{"formula": "amorphous InGaZnO4 (cooled at 3 K/ps)", "case": "O atom (neighbours Ga at 1.81 Å (which has 4 O), Zn at 2.01 Å (4 O), In at 2.13 Å (5 O); 2.88 Å from the defect) at an O vacancy (charge 0; the missing O was bonded to 1 In and 2 Ga; nearest metals Ga at 1.5 Å, Ga at 1.7 Å, In at 2.4 Å, In at 3.2 Å and Ga at 3.6 Å)", "xc": "HSE06 on r2SCAN geometries", "remark": "such values missed their lab check; a learned potential made the glass", "oxygen-17 quadrupolar coupling C_Q [MHz]": 5.34, "electric-field-gradient (EFG) asymmetry η": 0.06}